Calculated properties

InGaZnO4 (indium gallium zinc oxide) in R3m, +1% uniaxial strain along [11-20] / AM05 / energy relative to the unstrained cell: 0.556 meV/atom / uniaxial stress, positive in tension: 1.482 GPa
Ga4As3Sb in R3m, -1.6% biaxial strain in the (0001) plane / GFN1-xTB (tight binding) / energy relative to the unstrained cell: 4.783 meV/atom / mean in-plane stress, positive in tension: -1.922 GPa